compound, case, functional, remark, mass-weighted displacement ΔQ between the charge states (+3/+2) [amu^½ Å], largest displacement of an atom between the charge states (+3/+2) [Å]
wurtzite aluminum nitride, "Al-on-N antisite defect (AlN), net spin 1 μB at charge +3 and 0 μB at charge +2, in a metastable form at charge +2", DD-r2SCAN, one charge is never the lowest (negative U), 1.76, 0.17